Calculated properties

We ran B3LYP-D4/C-PCM with no outer waters on aqueous [V(C2O4)(H2O)4]⁺ (octahedral, triplet, ligand bound by 2 carboxyl O; ligand, in any protonation state: oxalate) and found that its bond length from V to the ligand's carboxyl O is 1.967 Å, its shortest bond length from V to water is 2.035 Å and its longest bond length from V to water is 2.072 Å.